{"compound": "MoSi2", "space_group": "I4/mmm", "system": "dissolved Mg, rich limits set by the pure elements or spontaneous vacancies, ignoring other compounds", "method": "PBEsol on r2SCAN geometries", "remark": "the same calculation in r2SCAN missed its lab check; may not be converged with the cell's size; this route is in doubt", "equilibrium activation energy for diffusion by the Si vacancy mechanism, relative to its most stable site (Mo-rich limit) [eV]": 2.59, "equilibrium Ea for Si-vacancy-assisted diffusion from the ground-state site, Si-rich [eV]": 3.49}
{"compound": "pristine Ta(110)", "system": "ordered monolayer of the thiol C12H10S (R-SH → RS* + ½ H2, R = biphenyl-4-yl), 2-molecule cell, 3.72 molecules/nm²", "method": "BEEF-vdW on rev-vdW-DF2 geometries", "remark": "not checked against measurements", "WF of the uncoated surface [eV]": 5.00}